Computed values

O1 Te1 Zr1 (P4/nmm), zirconium-site aluminum by DD-RSH-CAM => (+1/-1) defect level above the top of the valence band 0.39 eV, (+1/-1) defect level below the bottom of the conduction band 0.91 eV
Ag1 Cd2 In1 Se4 (I-42m), cadmium-site yttrium by DD-RSH-CAM => (+1/0) defect level above the top of the valence band 1.63 eV, (+1/0) defect level below the bottom of the conduction band 0.01 eV